Computed values

r²SCAN run on Ni2RhGa (#119) finished: Rh-site Vzz = 2.91 ×10²¹ V/m², EFG asymmetry parameter η at the Rh site = 0.00, Ga-site Vzz = -1.76 ×10²¹ V/m², EFG asymmetry parameter η at the Ga site = 0.00, Ga quadrupolar coupling constant CQ (absolute value) = 7.28 MHz, max. NQR freq. (Ga) = 3.64 MHz